First-principles data

DFT (LDA) gives a sheet of ZnPS3 (P-1) (2 layers) (remark: doubtful) a harmonic mean of the directional hole effective masses of 1.179 m0. SCAN gives AgAs2Cs4Cu (#12) a harmonic mean of the directional hole effective masses of 1.219 m0. hybrid DFT (HSE06) predicts that ordered OsSi0.75Ge0.25 (#146) has a harmonic mean of the directional hole effective masses of 0.754 m0, a median optical transition energy E_med of 4.823 eV and a mixing enthalpy with respect to P213 OsGe and P213 OsSi of 10.53 meV/atom. DFT (r2SCAN) predicts that a sheet of BrCaO (#12) (2-layer slab) (remark: doubtful) has a harmonic mean of the directional hole effective masses of 0.929 m0. DFT-PBEsol gives Mg2GeO4 (Pbam) (remark: doubtful: this method may have relaxed the cell to another structure than the given one) a harmonic mean of the directional hole effective masses of 3.439 m0. DFT-PBEsol predicts that MgBeZn2O4 (I-42m) has a harmonic mean of the directional hole effective masses of 0.824 m0, a shear modulus (VRH average) of 57.85 GPa, a Young's modulus (Voigt–Reuss–Hill average) of 154.2 GPa, a C11 of 204.1 GPa and a C12 of 128.0 GPa. EV93 gives anti-Ruddlesden–Popper Bi2Ca4O a harmonic mean of the directional hole effective masses of 0.204 m0. TASK predicts that RbScTe2 (#166) has a harmonic mean of the directional hole effective masses of 0.363 m0.